We ran rev-vdW-DF2 on r2SCAN+rVV10 geometries on one triplet O2 molecule in amorphous CaMgSi2O6 (remark: not checked against measurements; a learned potential made the glass; the search can miss sites where the gas takes an electron or reacts; in some cells a lower path may be missing, or what the saddle joins is unconfirmed, or one of the path's saddles is unconfirmed, so the barrier may be too low, or the top is approximate, as no saddle converged) and found that its barrier to permeation (highest point of the easiest path through the glass, relative to the free gas, median over 5 cells) is 1.68 eV and its barrier to diffusion (highest point of the easiest path through the glass, relative to the lowest site, median over 5 cells) is 1.64 eV.

We ran r2SCAN on r2SCAN+rVV10 geometries on one Ar atom in amorphous TiSi2O6 (at one cell's bottleneck, in a ring of 1 Ti, 7 Si and 8 O atoms, centred 1.75 Å from the nearest atom of the undisturbed glass, closest contact Ar to O 2.66 Å) (remark: not checked against measurements; a learned potential made the glass) and found that its barrier to permeation (highest point of the easiest path through the glass, relative to the free gas) is 1.45 eV and its barrier to diffusion (highest point of the easiest path through the glass, relative to the lowest site) is 1.51 eV.

We ran PBE0-D3(BJ) on r2SCAN+rVV10 geometries on one N2 molecule in amorphous GeO2 (at one cell's bottleneck, in a ring of 11 Ge and 11 O atoms, centred 1.72 Å from the nearest atom of the undisturbed glass, closest contact N to O 2.57 Å) (remark: not checked against measurements; a learned potential made the glass; the top is approximate, as no saddle converged) and found that its barrier to permeation (highest point of the easiest path through the glass, relative to the free gas) is 1.38 eV and its barrier to diffusion (highest point of the easiest path through the glass, relative to the lowest site) is 1.56 eV.

When one He atom in amorphous phase of Ta3N5 (at one cell's bottleneck, in a ring of 4 Ta and 4 N atoms, centred 1.84 Å from the nearest atom of the undisturbed glass, closest contact He to N 2.04 Å) is calculated with rev-vdW-DF2 on r2SCAN+rVV10 geometries (remark: not checked against measurements; a learned potential made the glass; bonds of the glass change), the barrier to permeation (highest point of the easiest path through the glass, relative to the free gas) is 1.86 eV and the barrier to diffusion (highest point of the easiest path through the glass, relative to the lowest site) is 1.57 eV.